crystal  space group  functional  result  experimental value
AuGaSTe  Cc  HSE06 hybrid DFT  calculated least direct gap 2.12 eV  -
defect chalcopyrite cadmium indium telluride  -  HSE06 hybrid DFT  calculated least direct gap 1.67 eV; calculated band gap with spin-orbit coupling 1.36 eV  smallest direct gap 1.25 eV, band gap 1.15 eV (indirect)
hexagonal GST147  -  HSE06 hybrid DFT  calculated least direct gap 0.38 eV  -
bismuth magnesium titanate  R3  r2SCANh  calculated least direct gap 4.03 eV; calculated band gap with spin-orbit coupling 3.62 eV; density 7.76 g/cm³; energy above competing phases 19 meV/atom  -
Na4P2Zn  R-3m  HSE06 hybrid DFT  calculated least direct gap 1.76 eV  -
B2BaS4  Cc  HSE06 hybrid DFT  calculated least direct gap 3.69 eV; calculated band gap with spin-orbit coupling 3.59 eV  -
chalcopyrite lithium indium ditelluride  -  r2SCAN+rVV10  calculated least direct gap 1.93 eV  band gap 1.5 eV (tetragonal, direct)
MnO7Si2Sr2  P-421m  r2SCAN+U  calculated least direct gap 3.45 eV  -
BiLaSe3  Cmcm  HSE06 hybrid DFT  calculated least direct gap 1.39 eV  -
Ca2CrNbO6  P21/c  r2SCAN+U  calculated least direct gap 2.53 eV  -
CaAu2O4  I41/a  HSE06 hybrid DFT  calculated least direct gap 3.35 eV  -
MgSe5Zn4  P3m1  HSE06 hybrid DFT  calculated least direct gap 2.51 eV  -